RPBE ΔSCF on r2SCAN+rVV10 geometries run on W(110), with half a layer of O in threefold hollows (2×1), surface W atom (bonded to O and 10 W, and to Zn of the adsorbate; 1.2 Å below the adsorbate-free surface's top heavy atom; one of 2 alike) beside the adsorbed product of the step ZnEt2 → ZnEt* + Et*, coverage 0.88 per nm² (remark: its lab check passed, but had no case like this; the product may have lower forms) finished: W 4f7/2 core-level binding energy relative to E_F (calibrated against one experimental peak) = 31.36 eV, ΔE_B(W 4f7/2) relative to the substrate line = -0.03 eV